Simulation summary

According to OFR2, Ta5Nb5Mn2 (Pmm2) (Pmm2 order with 41% unlike pairs) (remark: doubtful: it includes the strain energy of another functional's geometry) has an E − E(Pmmm ordering) of -2.654 meV/atom.
At the WC level, MgCd3S3Se (Pmm2) (remark: doubtful: it includes the strain energy of another functional's geometry) shows an E − E(Pmmm ordering) of -2.944 meV/atom.
At the mBEEF level, PtNiW$_{2}$ (No. 139) (remark: doubtful: it includes the strain energy of another functional's geometry) shows an E − E(Pmmm ordering) of 14.30 meV/atom.
According to HSE06, Pb₄SSeTe₂ (C2) (remark: doubtful: the cells may differ in a second way, such as a distortion that only some of them made, so their differences needn't come from the stated change) has an E − E(Pmmm ordering) of -27.18 meV/atom.
At the HSE06 level, HfZr2TiN4 (Fmmm) (remark: doubtful: it includes the strain energy of another functional's geometry) shows an E − E(Pmmm ordering) of -8.011 meV/atom.
According to r2SCAN, SnCd$_{2}$PbSe$_{4}$ (No. 5) has an E − E(Pmmm ordering) of -25.56 meV/atom.